Computed values

The reaction O-H* + Hf(NMe2)4 → O-Hf(NMe2)3* + HNMe2 (Hf(NMe2)4 = tetrakis(dimethylamido)hafnium) on amorphous Ta₂O₅ film surface with an areal OH density of 4.7/nm² (surface cell area 1.27 nm²) was studied in rev-vdW-DF2//r2SCAN+rVV10 (remark: not checked against measurements; one patch of a glass that a learned potential made; the slab has a lower form), where its reaction energy to the adsorbed products, relative to the separated reactants equals -2.35 eV, its E(separated products) − E(separated reactants) equals -1.60 eV and its gaseous product desorption energy equals 0.75 eV.
Within r2SCAN, F impurity at the hcp Ru (101̄2)[12̄10] symmetric tilt GB (boundary loaded with 1.46 solute atoms per nm²) (remark: this method missed its lab check) is found to have an E_seg at the most stable site (reference: most stable site in bulk Ru, negative = bound) of -1.14 eV.
Within r2SCAN with half a core hole, an O atom (neighbours Ga at 1.89 Å (which has 5 O), Zn at 1.99 Å (4 O), In at 2.13 Å (6 O), In at 2.48 Å (6 O)) in amorphous phase of In-Ga-Zn-O with 1:3:6 cation stoichiometry (quenched sample no. 4, free of defects, convolved with a 1 eV broadening function, energies calibrated on the observed peak of ZnO) (remark: not checked against measurements; a learned potential made the glass) is found to have a σ_peak (O K-edge absorption, 1st of 3 peaks) of 0.98 Mb, a peak absorption cross section at the oxygen K edge (2nd peak out of 3) of 0.97 Mb and a maximum cross-section of the 3rd of 3 peaks in the O K-edge absorption spectrum of 1.16 Mb.
La-Ta co-doped m-Hf₀.₅Zr₀.₅O₂ (P21/c), 6.25 cat% La and 6.25 cat% Ta (unstressed, disorder represented by a single Hf₁₄Zr₁₄La₂Ta₂O₆₄ quasirandom cell) was studied in r2SCAN+rVV10, where its Born effective charge Z* of La (average) equals 4.33 e, its Born effective charge Z* of Hf (average) equals 5.20 e, its Born effective charge Z* of Zr (average) equals 5.29 e, its Born effective charge Z* of Ta (average) equals 6.29 e and its Born effective charge Z* of O (average) equals -2.63 e.
gaseous SF2Cl (name: chlorodifluorosulfur) was studied in ωB97X-D3(BJ), where its Hirshfeld charge of the sulfur atom equals 0.38 e, its lowest F Hirshfeld atomic charge equals -0.15 e, its max. Hirshfeld charge on one F atom equals -0.07 e, its Hirshfeld charge of the chlorine atom equals -0.15 e, its S Hirshfeld spin population equals 0.57 and its lowest Hirshfeld spin population (Nα − Nβ) on one F atom equals 0.05.
the gas-phase fragmentation [Rh(CO)₃(NO)]⁺ → [Rh(CO)₂(NO)]⁺ + CO was studied in ωB97M-V//ωB97X-D3(BJ) (remark: not checked against measurements; far from the other functionals; the double hybrid and the other functionals disagree), where its dissociation energy at 0 K equals 1.45 eV.
Within HSE06 ΔSCF on r2SCAN+rVV10 geometries, a surface Si atom (bonded to 3 Si, and to In of the adsorbate; level with the adsorbate-free surface's top heavy atom) beside the adsorbed product of the step Si-H* + InMe3 → Si-InMe2* + CH4 on Si(100)-(2×1):H with H–Si–Si–H dimers (areal coverage of 0.85 per square nanometer) (remark: its lab check passed, but had no case like this; the product may have lower forms) is found to have an EB(Si 2p3/2) (adsorbate-free surface E_vac = 0, calibrated to one experimental line) of 103.79 eV and a ΔBE(Si 2p3/2) vs. the substrate peak of -0.12 eV.
Within transition-state theory on r2SCAN-D4//PBE0-D3(BJ), the gas-phase reaction Ba(dmap)2 + H2O → Ba(OH)(dmap) + Hdmap (dmap: 1-dimethylamino-2-propoxo) (remark: not checked against measurements; the saddle lies below the separated products; the reactants first form a complex; the barrier from the reactants' complex may be much higher; at the collision or kT/h limit) is found to have a log10 of the pseudo-first-order rate coefficient (s⁻¹) at 400 °C under 100 Pa of the co-reactant of 6.9.
Within HSE06-D3//r2SCAN+rVV10, Ge(100)-(2×1) with one OH and one H on each dimer (OH all on the same side of the row) and adsorbed CF₂ (coverage 0.78 per nm², reacted: CHOF2 (with OH from the surface, on Ge)) (remark: not checked against measurements; other products may be lower) is found to have a reactive adsorption energy relative to the gas-phase molecule (negative = exothermic) of -2.66 eV.
Within HSE06, interstitial H near the interface of Al2O3 on As-terminated In0.5Ga0.5As(001) (0.3 Å into the amorphous Al2O3 from interface 2, the lower As-terminated (001) face of In0.5Ga0.5As against Al2O3, bonded to 1 O at charge +1, bonded to 2 Al at charge -1) (remark: one site in one model; one charge is only metastable; includes a wider rearrangement of the stack; its depth differs with its charge; this method missed its lab check; includes rebonding) is found to have an offset ΔQ of the potential energy minima in the configuration coordinate diagram, +1/-1 of 15.1 amu^½ Å.
Within r2SCAN molecular dynamics, the O primary knock-on atom (PKA) in disilicon dinitride oxide (sinoite phase, lattice parameters c < b < a, knock-on atom bound to 2 Si, supercell of 200 atoms at 0 K, launched in the [0.31 -1 -0.4] direction, 80° from head-on toward a bonded neighbour, N atom 4.1 Å ahead and 0.8 Å off the launch line) is found to have a highest kinetic energy reached by any atom except the primary knock-on atom after a recoil of 11.9 eV of 1.7 eV, a highest kinetic energy reached by any atom except the primary knock-on atom after a recoil of 13.1 eV of 0.8 eV and a highest kinetic energy reached by any atom except the primary knock-on atom after a recoil of 14.3 eV of 1.2 eV.
Within PBEsol, perovskite NaTaO3 ((001) film at +1% biaxial strain, space group P21/m, pseudocubic axes a ≤ b, single domain at 0 K and fixed strain) (remark: the same calculation in r2SCAN+rVV10 missed its lab check; a very soft mode makes the permittivity uncertain normal to the film; the soft mode is very sensitive to the pseudopotentials) is found to have a lowest eigenvalue of ε(0) of 120, a middle eigenvalue of the static dielectric tensor of 510 and a static dielectric constant κ along the highest-permittivity principal axis of 1520.
Ni on Si's site in MoSi2 (space group I4/mmm) (rich limits set by the pure elements or spontaneous vacancies, ignoring other compounds) was studied in PBEsol on r2SCAN geometries (remark: not checked against measurements; may not be converged with the cell's size), where its E_sol(Ni), Mo-rich, μ_Ni = E_bulk(Ni) equals 0.75 eV and its E_sol(Ni), Si-rich, μ_Ni = E_bulk(Ni) equals 1.65 eV.
the gas-phase reaction SeH(nPr) → SeH2 + propene was studied in PBE0-D3(BJ), where its imaginary frequency of the transition state (absolute value) equals 1685 cm⁻¹, its TS C-H bond distance (cleaving bond) equals 1.282 Å, its TS Se-C bond distance (cleaving bond) equals 2.811 Å and its r‡(Se···H), forming equals 1.956 Å.
Within PBE0-D3(BJ)//ωB97X-D3(BJ), the gas-phase dissociative electron attachment e⁻ + GaMe2(tBu) → GaMe(tBu)⁻ + CH3 (remark: not checked against measurements) is found to have a thermodynamic threshold energy at 0 K of 2.06 eV.
the gas-phase dissociative electron attachment e⁻ + SiH3(NMe2) → SiH2(NMe2)⁻ + H was studied in PBE0-D3(BJ)//ωB97X-D3(BJ) (remark: not checked against measurements), where its thermodynamic threshold energy at 0 K equals 2.56 eV.